Simulation summary

compound  space group  functional  remark  result
ZrTiCo11  Imm2  r2SCAN  -  mean Bader charge (Zr) 1.66 e; mean Bader charge (Ti) 1.35 e; mean Bader charge (Co) -0.27 e
BiLa5Se4  Immm  r²SCAN+rVV10  -  colour CIELAB (L*) 55; colour CIELAB (a*) -4; colour CIELAB (b*) 1; colour CIELAB (C*) 5
CuPd2Zr3  P4/mmm  r2SCAN  -  absorption of a small sphere in water (400 to 700 nm) 28 μm²/μm³; absorption of a small sphere in water (700 to 1350 nm) 4.2 μm²/μm³
FeNi  I41/amd  r2SCAN  -  states at the Fermi level 0.83 per eV per atom
ThTl2Se3  C2/m  r²SCAN+rVV10  -  computed least direct gap with spin-orbit coupling 2.02 eV
Sn2Pd2Eu  P4/nmm  r2SCAN  -  electrons per atom (filled shells, Sn 5s) 1.3; band centre from the Fermi level (filled shells, Sn 5s) -7.67 eV; electrons per atom (filled shells, Sn 5p) 2.7; band centre from the Fermi level (filled shells, Sn 5p) -2.90 eV
C16H16  P-4n2  r²SCAN+rVV10  -  electron density of states mass 1.2 m_e; effective density of conduction states at 300 K 3.4e+19 per cm³; distance to the next conduction band 0.05 eV; hole mass 10 m_e; hole density of states mass 20 m_e; effective density of valence states at 300 K 2.2e+21 per cm³
WTi3Bi6O18  P1  r2SCAN  -  energy above hull 0.0 meV/atom; cohesive energy 5.25 eV/atom; density 8.44 g/cm³; formation energy with spin-orbit coupling -2.041 eV/atom
CaMn2Si2  I4/mmm  r2SCAN  -  elastic constant (C11) 147 GPa; elastic constant (C12) 13.1 GPa; elastic constant (C13) 39.5 GPa; elastic constant (C33) 168 GPa; elastic constant (C44) 61.1 GPa; elastic constant (C66) 49.6 GPa
Zn2Ni5Ta  I4/mmm  r2SCAN  metallic, and in good metals electrons carry most of the heat  bulk over shear modulus 2.13; longitudinal sound speed 5.53 km/s; transverse sound speed 2.97 km/s; mean sound speed 3.31 km/s; Debye temperature 433 K; minimum lattice thermal conductivity 1.2 W/(m K)
SnGeS2  Pmm2  r2SCAN  -  nearest neighbours (Ge–S) 2.48 Å; nearest neighbours (Sn–S) 2.70 Å
Zn7Cu4La3  C2/m  r2SCAN  -  shear modulus 28.6 GPa; Young's modulus 76.5 GPa; Poisson ratio 0.34; density 7.32 g/cm³; hydrostatic bulk modulus 78.2 GPa; universal anisotropy index 0.38